an As vacancy near the interface of Al2O3 on As-terminated In0.5Ga0.5As(001), 1.1 Å into the In0.5Ga0.5As from interface 1, the upper As-terminated (001) face of In0.5Ga0.5As against Al2O3, at a site bonded to 1 Al + 1 Ga + 1 In
functional: HSE06 hybrid DFT
remark: one site in one model; one charge is only metastable; not converged with the cell's size; a charge may be bound only by the small cell; this method missed its lab check
transition level above valence band of In0.5Ga0.5As (+1/0): 0.94 eV
transition level below conduction band of In0.5Ga0.5As (+1/0): -0.42 eV
transition level above valence band of amorphous Al2O3 (+1/0): 5.01 eV
transition level below conduction band of amorphous Al2O3 (+1/0): 0.43 eV

missing indium atom near the interface of In₀.₅Ga₀.₅As coherently grown on InP(001), d = 2.2 Å from interface 1 into In₀.₅Ga₀.₅As, NN: 4 As
functional: HISS
remark: one site in one model; a metastable level in HSE06; a nearby site is lower; a lower state of another sort isn't counted; the same calculation in HSE06 missed its lab check
transition level above valence band of In0.5Ga0.5As (-2/-3): 0.69 eV